First-principles data

## AuTeCl (P21/c)
HSE results
computed direct gap E_g^dir: 1.58 eV

## orthorhombic BeIrTa (Pnma)
GGA-PBE results
cell volume per atom: 14 Å³/atom